{"formula": "2×2 Al-adatom reconstruction of clean AlN(0001)", "case": "reaction NH2N(CH3)2(g) → NH2* + N(CH3)2* (dissociative adsorption; NH2 goes to the Al rest atom and N(CH3)2 to the Al adatom) at an adatom and the nearest rest atom (bare Al and bare Al), 1.00 nm² cell", "xc": "transition-state theory on HSE06-D3(BJ)//r2SCAN+rVV10", "remark": "r2SCAN+rVV10 missed its lab check on barriers", "base-10 logarithm of the forward reaction rate (s⁻¹ per vacant site) for the gaseous reactant at 1 Torr and 1600 °C": 4.5, "base-10 logarithm of the forward reaction rate constant (s⁻¹) from the adsorbed complex at 1100 °C": 10.8, "base-10 logarithm of the forward reaction rate constant (s⁻¹) from the adsorbed complex at 1350 °C": 11.2, "base-10 logarithm of the forward reaction rate constant (s⁻¹) from the adsorbed complex at 1600 °C": 11.5}
{"formula": "amorphous InGaZnO4", "case": "In atom (bonded to 4 O and 1 H; to 5 O without the defect; 1.77 Å from the defect) at an O vacancy with one H 2.7 Å away (charge -1; as H on metal; the missing O was bonded to 1 In and 2 Zn; the metals nearest to the vacant site are Zn at 1.2 Å, Zn at 1.8 Å, In at 2.3 Å, Ga at 2.9 Å and Ga at 2.9 Å)", "xc": "r2SCAN", "remark": "such values missed their lab check, which had only other elements; a learned potential made the glass; metals trap two of the electrons, and in HSE06 such forms are almost never as stable as charge +1", "¹¹⁵In nuclear quadrupole coupling constant (C_Q) [MHz]": -357, "quadrupolar asymmetry": 0.89}
{"formula": "tetragonal PTa", "sg": "I41md", "case": "(100) cleavage, NbAs-type structure, a cut that shares one atomic plane's atoms between the two sides, with P outermost on one side and Ta and P on the other", "xc": "r2SCAN", "remark": "not checked against measurements; r2SCAN probably overstates the clean faces' magnetism", "sum of the unrelaxed surface energies of the two cleavage faces (γ_1 + γ_2) [J/m^2]": 6.33, "critical cleavage stress σ_c for rigid separation [GPa]": 42.5, "separation δ at maximum traction [Å]": 0.6, "unrelaxed work of separation per bond broken [eV]": 1.50}
{"formula": "TiN(001)/a-SiO2/TiN(001) stack with 1.7 extra O atoms per nm²", "case": "O atom (bonded to 2 Si at 1.61 to 1.66 Å with an angle of 138°; 2.4 Å from the defect's centre; 3.7 Å into the amorphous SiO2 from the electrode's outer plane) at an O vacancy (1.9 Å into the amorphous SiO2 from the electrode's outer plane) in a stack", "xc": "r2SCAN ΔSCF", "remark": "atoms' shifts narrowly missed their lab check; one small model of the interface", "O 1s core-level shift (CLS) referenced to the same atom in the defect-free cell [eV]": -0.83}
{"formula": "monoclinic O2Zr", "sg": "P21/c", "case": "point defect Rh_Zr, charge -2, spin 1/2, about C1 symmetry, nucleus: O with 3 Zr at 2.04 to 2.20 Å, 4.63 Å from the atom with the most spin", "xc": "HSE06", "remark": "this charge is never the stable one; the sign means little, as η is near 1", "¹⁷O quadrupole coupling constant [MHz]": -0.92, "η_EFG": 0.94}
{"formula": "a shorted capacitor of polar (Pca21) ZrO2 (001) between W(110) electrodes", "case": "8 cation planes thick, bcc W strained to fit the film, abrupt single-domain model, polarization counted from cubic fluorite, with 1 O added for each outermost cation at its top interface, polarized away from the top interface", "xc": "TASK on r2SCAN+rVV10 geometries", "remark": "not checked against measurements", "out-of-plane electric field in the film (negative when opposite to the polarization) [MV/cm]": -0.2}
{"formula": "InF3 (01-12) surface", "case": "reaction In* + 3 F* + DME(g) → In vacancy + InF3(DME)(g) (DME = 1,2-dimethoxyethane) at a top In atom (originally bonded to 6 F), 1.17 nm² cell", "xc": "rev-vdW-DF2//r2SCAN+rVV10", "remark": "not checked against measurements", "overall reaction energy per removed atom [eV]": 2.82}
{"formula": "cubic AlAs", "sg": "F-43m", "case": "H interstitial at the As-core 90° Shockley partial dislocation, Burgers vector 1/6⟨112⟩, line along ⟨110⟩, glide plane (111), core structure: glide set, with the double-period reconstruction, one defect per 16.1 Å of line", "xc": "r2SCAN", "remark": "not checked against measurements; includes the potential of a charged line, which depends on the cell", "(-1/-2) transition level above the bulk valence band maximum for the defect at the dislocation core [eV]": 1.00}
{"formula": "cobalt thermal ALD on the Co(0001) surface by alternating Co(CH2CHCH2)(CO)3 and H2O2 pulses", "case": "doses: 10 Pa for 2 s then 100 Pa for 10 s, with 5 s purges", "xc": "a mean-field microkinetic model on rev-vdW-DF2 (worse than guessing on published processes)", "remark": "this model missed its lab check; may miss an oxide, with no Hubbard U; the model has no sink for the precursor's carbon, so any that stays limits growth; saturation is unsure, as dense layers rebuild the surface; self-limited growth", "net Co growth per cycle at 300 °C [atoms/nm²]": 6.5, "net Co growth per cycle at 400 °C [atoms/nm²]": 11}
{"formula": "an extra B atom in amorphous WN", "case": "in one cell, at the most stable site, with nearby atoms N 1.45, N 1.47, W 2.34, W 2.35, W 2.35, W 2.68, W 2.71 Å away", "xc": "r2SCAN", "remark": "a most stable site has a host atom moved to another place, and a lower one may have been missed; a learned potential made the glass", "net Bader charge of the boron atom [e]": 1.05, "approx. partial volume V_B [Å³]": 0.7, "largest shift in a host atom's position (one tungsten atom) [Å]": 2.30}
{"formula": "CH3N(CH3)CH2CHNCH3 adsorbed on the Al-terminated NiAl(100) surface", "xc": "rev-vdW-DF2", "shortest adsorbate-to-substrate N–Al bond distance [Å]": 1.98, "shortest adsorbate-to-substrate C–Al bond distance [Å]": 2.09, "r_max(C–N), adsorbate-internal bonds [Å]": 1.51, "r(C–C) within the adsorbate [Å]": 1.52}
{"formula": "a C dangling bond (backed by three Si, a C adatom over a second-layer C) near the interface of nitrided SiO2 on the polar faces of 4H-SiC", "case": "0.5 Å into the amorphous SiO2 from interface 1, the Si face, (0001), of 4H-SiC against nitrided SiO2, total charge 0, reaction: C-H → bare C + H in a nearby bond", "xc": "HISS", "remark": "one path at one site in one model; the climb out of an intermediate well exceeds this barrier; more than one step, with one saddle converged; a lower spin state wasn't relaxed; the same calculation in HSE06 missed its lab check", "E_a,rev [eV]": 0.58}
{"formula": "MoCl5 on clean Al(111)", "case": "coverage 0.91 per nm², intact", "xc": "rev-vdW-DF2", "remark": "the same calculation in r2SCAN+rVV10 missed its lab check", "adsorption energy E_ads (negative = exothermic) [eV]": -3.41}
{"formula": "SiH2I2 on nickel-terminated δ-Ni2Si(100) (axes b < a < c) with a pre-existing PF3 coverage of 2.9 per nm²", "case": "1.05 nm² cell", "xc": "rev-vdW-DF2", "remark": "the layer rearranges into a higher form than its reference, and a lower one may exist; a pose with a barely broken bond is lower; an adsorbate has partly split; an adsorbed state may be short-lived; it may split as it lands", "net adsorbate charge (Bader partitioning of the electron density) [e]": 0.12, "Δφ on adsorption [eV]": -0.39, "upper end of the adsorbate's harmonic vibrational spectrum [cm^-1]": 2144}
{"formula": "addition reaction WOF4 + BCl3 → W(BCl2O)ClF4 in the gas phase", "xc": "CCSD(T)//ωB97X-D3(BJ)", "remark": "not checked against measurements", "298 K reaction enthalpy [kJ/mol]": -32.5}
{"formula": "outward diffusion of F at the Co/Si-terminated CoSi2(110) surface", "case": "the most weakly bound atom of an adsorbed layer of 4.9 F atoms/nm² (4 per cell), with the others left on the surface, from its most stable site 2.15 to 4.3 Å deep to that up to 2.15 Å deep", "xc": "r2SCAN+rVV10 on rescaled rev-vdW-DF2 geometries", "remark": "not checked against measurements; metastable, as a structure with another adatom moved lies lower", "overall barrier height excluding zero-point energy [eV]": 0.92}